1. sinoite (Si₂ON₂), phosphorus substituting for nitrogen: HSE distance from the P atom to its nearest neighbour, Si (charge +1) 2.13 Å, displacement of the P atom from the lattice site (charge +1) 0.64 Å, distance from the P atom to its nearest neighbour, Si (charge 0) 2.12 Å, displacement of the P atom from the lattice site (charge 0) 0.94 Å, distance from the P atom to its nearest neighbour, Si (charge -2) 2.10 Å, displacement of the P atom from the lattice site (charge -2) 2.28 Å